Simulation summary

[HISS] baddeleyite-type hafnium oxide, Hf-site Sc, net spin 2 μB at charge +1 and 1 μB at charge 0 (remark: the same atoms are lower as another defect; the host itself traps this carrier about as well; this method missed its lab check): transition level above valence band (+1/0) = 0.80 eV, transition level below conduction band (+1/0) = 5.78 eV
[rev-vdW-DF2] Hf(N(CH3)2)Cp adsorbed on Hf/N-terminated HfN(100) (remark: the program warned about an electronic state): net Bader charge on the adsorbate = -0.18 e, work function change on adsorption (one adsorbate per 1.03 nm²) = 0.00 eV, highest harmonic wavenumber of the adsorbate = 3150 cm-1
[r2SCAN with a full core hole] a-InGaZnO (In:Ga:Zn = 5:1:6), O atom (neighbours Ga at 1.91 Å (which has 3 O), Zn at 1.96 Å (4 O), Zn at 2.02 Å (4 O), Zn at 2.05 Å (4 O); 2.48 Å from the defect) at an O vacancy (charge 0; the missing O was bonded to 1 In, 1 Ga and 2 Zn; nearest metals Ga at 1.5 Å, In at 2.0 Å, Zn at 2.1 Å, Zn at 2.8 Å and Zn at 2.9 Å), 1 eV broadening, energy scale calibrated to ZnO's measured peak (remark: not checked against measurements; a learned potential made the glass): peak cross-section of the O K-edge absorption (1st of 2 peaks) = 1.14 Mb, peak cross-section of the O K-edge absorption (2nd of 2 peaks) = 0.39 Mb
[r2SCAN-D4/SMD//B3LYP-D4] aqueous-phase Si–N bond breaking by H3PO4 in silicon nitride modeled by the Si(NH2)3-N(SiH3)2 cluster, 3 further explicit waters, etchant at 1 mol/L, associative path (remark: this method missed its lab check): Gibbs energy of the reactant complex relative to the separated reactants (25 °C) = -10.1 kJ/mol, Gibbs energy of the first transition state relative to the separated reactants (Si-O forms, 25 °C) = 5.2 kJ/mol, Gibbs energy of the first intermediate relative to the separated reactants (adduct, 25 °C) = -27.3 kJ/mol, Gibbs energy of the second transition state relative to the separated reactants (2 H transfers, 25 °C) = -23.4 kJ/mol, Gibbs energy of the second intermediate relative to the separated reactants (adduct, 25 °C) = -72.6 kJ/mol, Gibbs energy of the third transition state relative to the separated reactants (2 H transfers, 25 °C) = -44.2 kJ/mol